Calculated properties

Task: estimate the DFT (r2SCAN) result for PtZn$_4$Ag$_4$ (Cm, #8) (remark: doubtful: the cell and its end members may not have kept one structure).
Answer: PtZn$_8$–PtAg$_8$ mixing energy (I4/mmm endmembers as reference) -31.13 meV per atom